Calculations on the reaction SiH(CH3)3* → SiH(CH3)2* + CH3* on Ir(111) precovered with 7.8 Cl per nm² (1.03 nm² cell) with harmonic transition-state theory on r²SCAN+rVV10//rev-vdW-DF2 (remark: the same calculation in rev-vdW-DF2 missed its lab check on clean surfaces' barriers; the saddle has no imaginary mode on a rigid slab; the layer rearranges into a higher form than its reference, and a lower one may exist; the search may have missed a lower arrangement of the layer; the saddle is mainly another motion than the bond's breaking; may be too fast, as any rise to the separated fragments isn't counted) yield a 200 °C forward rate constant, log10(k/s⁻¹) of -19.1, a 300 °C forward rate constant, log10(k/s⁻¹) of -14.0, a 400 °C forward rate constant, log10(k/s⁻¹) of -10.4 and a log10 γ (reaction probability per gas-phase collision with the surface, no blocking by the layer, 300 °C) of -26.6.
With harmonic transition-state theory on optB88-vdW//rev-vdW-DF2, we obtain for *Al(C<sub>2</sub>H<sub>5</sub>)<sub>3</sub> decomposition to *Al(C<sub>2</sub>H<sub>5</sub>)<sub>2</sub> + *C<sub>2</sub>H<sub>5</sub> over the Al-terminated (100) facet of RuAl already covered by 11.2 F adatoms per nm² (periodic surface cell of 1.07 square nanometres) (remark: the same calculation in rev-vdW-DF2 missed its lab check on clean surfaces' barriers; the layer rearranges into a higher form than its reference, and a lower one may exist; it may split as it lands; may be too fast, as any rise to the separated fragments isn't counted) a 200 °C forward rate constant, log10(k/s⁻¹) of 12.3, a 300 °C forward rate constant, log10(k/s⁻¹) of 12.4 and a 400 °C forward rate constant, log10(k/s⁻¹) of 12.5.
With harmonic transition-state theory on rev-vdW-DF2, we obtain for H* + Ni(C<sub>2</sub>H<sub>5</sub>)Cl* → C<sub>2</sub>H<sub>6</sub>* + NiCl* on Al-terminated NiAl(100) (remark: this method missed its lab check on barriers) a log10 k<sub>fwd</sub> (s⁻¹ per site, unit coverages) at 200 °C of 2.5, a log10 k<sub>fwd</sub> (s⁻¹ per site, unit coverages) at 300 °C of 4.5, a log10 k<sub>fwd</sub> (s⁻¹ per site, unit coverages) at 400 °C of 5.8 and a log₁₀(k_−1/s⁻¹), reverse step, per site with θ = 1 for each reacting adsorbate, T = 300 °C of 7.0.
Calculations on the reaction Ni(iPr-amd)2* + H* → Ni(iPr-amd)* + HiPr-amd* on Ni/Si-terminated NiSi(111) (HiPr-amd: N,N'-diisopropylacetamidine, iPr-amd: N,N'-diisopropylacetamidinate) with harmonic transition-state theory on rev-vdW-DF2 (remark: this method missed its lab check on barriers; the surface itself rearranges) yield a log10 k<sub>fwd</sub> (s⁻¹ per site, unit coverages) at 200 °C of 3.0, a log10 k<sub>fwd</sub> (s⁻¹ per site, unit coverages) at 300 °C of 4.9, a log10 k<sub>fwd</sub> (s⁻¹ per site, unit coverages) at 400 °C of 6.3 and a log₁₀(k_−1/s⁻¹), reverse step, per site with θ = 1 for each reacting adsorbate, T = 300 °C of -14.0.
With harmonic transition-state theory on RPBE//rev-vdW-DF2, we obtain for the reaction Si3H8* → SiH3SiHSiH3* + H* on Si-terminated tetragonal WSi2(112) precovered with 14.5 Si per nm² (1.24 nm² cell) (remark: the surface itself rearranges; the layer rearranges into a lower form than its reference; an adsorbed state may be short-lived; the search may have missed a lower arrangement of the layer; the reactant is unbound in this method, so this means little) a 200 °C forward rate constant, log10(k/s⁻¹) of 7.7, a 300 °C forward rate constant, log10(k/s⁻¹) of 8.4 and a 400 °C forward rate constant, log10(k/s⁻¹) of 9.0.
Calculations on bond scission in RuCl2(CO)3* to give RuCl2(CO)2* and CO* on Ru(0001) with a pre-existing C2H5 adlayer of density 3.9 nm⁻² (simulation cell of 1.02 nm² in the surface plane) with harmonic transition-state theory on rev-vdW-DF2 (remark: this method missed its lab check on clean surfaces' barriers; may be too fast, as any rise to the separated fragments isn't counted) yield a 200 °C forward rate constant, log10(k/s⁻¹) of 7.8, a 300 °C forward rate constant, log10(k/s⁻¹) of 8.7, a 400 °C forward rate constant, log10(k/s⁻¹) of 9.3 and a log10 γ (reaction probability per gas-phase collision with the surface, no blocking by the layer, 300 °C) of 0.0.
Calculations on the surface reaction CF<sub>3</sub>C(O)<sub>2</sub>CC(CF<sub>3</sub>)O_ads → CF<sub>3</sub>C(O)CC(CF<sub>3</sub>)O_ads + O_ads on single-crystal Rh(100) with harmonic transition-state theory on optB88-vdW//rev-vdW-DF2 (remark: the same calculation in rev-vdW-DF2 missed its lab check on barriers) yield a 200 °C forward rate constant, log10(k/s⁻¹) of 11.7, a 300 °C forward rate constant, log10(k/s⁻¹) of 12.0, a 400 °C forward rate constant, log10(k/s⁻¹) of 12.2 and a log₁₀(k_−1/s⁻¹), reverse step, per site with θ = 1 for each reacting adsorbate, T = 300 °C of 2.8.
Calculations on the RhCl(CO)<sub>2</sub>* → RhCl(CO)* + CO* reaction on Si-precovered (12.6 Si/nm²), Si-terminated RhSi(011) of MnP type with axes b < a < c (periodic surface cell of 1.58 square nanometres) with harmonic transition-state theory on r²SCAN+rVV10//rev-vdW-DF2 (remark: the same calculation in rev-vdW-DF2 missed its lab check on clean surfaces' barriers; the surface itself rearranges; an adsorbed state may be short-lived; it may split as it lands; the search may have missed a lower arrangement of the layer; only an estimate, as no saddle converged; may be too fast, as any rise to the separated fragments isn't counted) yield a 200 °C forward rate constant, log10(k/s⁻¹) of 0.1, a 300 °C forward rate constant, log10(k/s⁻¹) of 2.5 and a 400 °C forward rate constant, log10(k/s⁻¹) of 4.2.
Calculations on the reaction HfCpCl3* + SiH3* → HfCpCl2* + SiH3Cl* on Si-terminated HfSi(210) (axes b < c < a) with harmonic transition-state theory on r²SCAN+rVV10//rev-vdW-DF2 (remark: the same calculation in rev-vdW-DF2 missed its lab check on barriers) yield a log10 k<sub>fwd</sub> (s⁻¹ per site, unit coverages) at 200 °C of 3.7, a log10 k<sub>fwd</sub> (s⁻¹ per site, unit coverages) at 300 °C of 5.3, a log10 k<sub>fwd</sub> (s⁻¹ per site, unit coverages) at 400 °C of 6.4 and a log₁₀(k_−1/s⁻¹), reverse step, per site with θ = 1 for each reacting adsorbate, T = 300 °C of 5.7.
With harmonic transition-state theory on RPBE//rev-vdW-DF2, we obtain for the reaction AlH(N(CH3)3)* → AlH* + N(CH3)3* on Al/Cu-terminated θ-CuAl2(101) a 200 °C forward rate constant, log10(k/s⁻¹) of 6.8, a 300 °C forward rate constant, log10(k/s⁻¹) of 8.0, a 400 °C forward rate constant, log10(k/s⁻¹) of 8.9 and a log₁₀(k_−1/s⁻¹), reverse step, per site with θ = 1 for each reacting adsorbate, T = 300 °C of 9.5.
With harmonic transition-state theory on RPBE//rev-vdW-DF2, we obtain for the elementary step SiHCl<sub>3</sub>* → SiHCl<sub>2</sub>* + Cl* on the Si termination of tetragonal MoSi<sub>2</sub>(112) at 5.6 nm⁻² I precoverage (periodic surface cell of 1.24 square nanometres) (remark: the surface itself rearranges; the barrier may be too high, as the path starts above the reactants' lowest state; the layer rearranges into a higher form than its reference, and a lower one may exist; the search may have missed a lower arrangement of the layer; the reactant is unbound in this method, so this means little) a 200 °C forward rate constant, log10(k/s⁻¹) of -18.2, a 300 °C forward rate constant, log10(k/s⁻¹) of -13.0 and a 400 °C forward rate constant, log10(k/s⁻¹) of -9.3.
With harmonic transition-state theory on r²SCAN+rVV10//rev-vdW-DF2, we obtain for the reaction Al(CH<sub>3</sub>CH(CH<sub>2</sub>)CH<sub>3</sub>)* + H* → Al* + CH<sub>3</sub>CH(CH<sub>3</sub>)CH<sub>3</sub>* on Al-terminated Ni<sub>2</sub>Al<sub>3</sub>(10-11) (remark: the same calculation in rev-vdW-DF2 missed its lab check on barriers) a log10 k<sub>fwd</sub> (s⁻¹ per site, unit coverages) at 200 °C of -7.2, a log10 k<sub>fwd</sub> (s⁻¹ per site, unit coverages) at 300 °C of -3.7, a log10 k<sub>fwd</sub> (s⁻¹ per site, unit coverages) at 400 °C of -1.2 and a log₁₀(k_−1/s⁻¹), reverse step, per site with θ = 1 for each reacting adsorbate, T = 300 °C of -1.5.
With harmonic transition-state theory on rev-vdW-DF2, we obtain for SiH<sub>2</sub>I<sub>2</sub>* → SiH<sub>2</sub>I* + I* on Si-terminated Mo<sub>3</sub>Si(110) with 5.9 I nm⁻² preadsorbed (periodic surface cell of 1.35 square nanometres) (remark: this method missed its lab check on clean surfaces' barriers; only an estimate, as no saddle converged) a 200 °C forward rate constant, log10(k/s⁻¹) of -5.5, a 300 °C forward rate constant, log10(k/s⁻¹) of -2.4, a 400 °C forward rate constant, log10(k/s⁻¹) of -0.3 and a log₁₀(k_−1/s⁻¹), reverse step, per site with θ = 1 for each reacting adsorbate, T = 300 °C of 8.9.
With harmonic transition-state theory on rev-vdW-DF2, we obtain for the elementary step SiH<sub>2</sub>I<sub>2</sub>* → SiHI<sub>2</sub>* + H* on the F-precovered (10.1 per nm²) Si-terminated PtSi(011) surface, axes b < a < c (periodic surface cell of 1.58 square nanometres) (remark: this method missed its lab check on clean surfaces' barriers; the surface itself rearranges; the layer rearranges into a lower form than its reference; an adsorbed state may be short-lived; it may split as it lands; the layer has a lower arrangement that the search missed; counts from the reactant's rearranged layer; the top may be too high, as its layer is in a higher form than the reactant's; may include a further rebuilding of the surface) a 200 °C forward rate constant, log10(k/s⁻¹) of 8.8, a 300 °C forward rate constant, log10(k/s⁻¹) of 9.3 and a 400 °C forward rate constant, log10(k/s⁻¹) of 9.6.
With harmonic transition-state theory on rev-vdW-DF2, we obtain for the reaction Hf(MeCp)2* + H* → Hf(MeCp)* + MeCpH* on Hf/N-terminated HfN(100) (MeCpH: 1-methylcyclopentadiene) (remark: this method missed its lab check on barriers; only an estimate, as no saddle converged) a log10 k<sub>fwd</sub> (s⁻¹ per site, unit coverages) at 200 °C of -4.5, a log10 k<sub>fwd</sub> (s⁻¹ per site, unit coverages) at 300 °C of -1.4, a log10 k<sub>fwd</sub> (s⁻¹ per site, unit coverages) at 400 °C of 0.8 and a log₁₀(k_−1/s⁻¹), reverse step, per site with θ = 1 for each reacting adsorbate, T = 300 °C of 6.9.
With harmonic transition-state theory on rev-vdW-DF2, we obtain for the decomposition step of surface-bound cyclic CH(CH<sub>2</sub>CH<sub>3</sub>)CH<sub>2</sub>CH<sub>2</sub>CH<sub>2</sub>CH<sub>2</sub> to cyclic C(CH<sub>2</sub>CH<sub>3</sub>)CH<sub>2</sub>CH<sub>2</sub>CH<sub>2</sub>CH<sub>2</sub> plus adsorbed H on Co/Si-terminated CoSi<sub>2</sub>(110) (remark: this method missed its lab check on barriers) a 200 °C forward rate constant, log10(k/s⁻¹) of 0.2, a 300 °C forward rate constant, log10(k/s⁻¹) of 2.4, a 400 °C forward rate constant, log10(k/s⁻¹) of 3.9, a log₁₀(k_−1/s⁻¹), reverse step, per site with θ = 1 for each reacting adsorbate, T = 300 °C of 5.8 and a log10 of the reactive sticking coefficient at 300 °C of -9.0.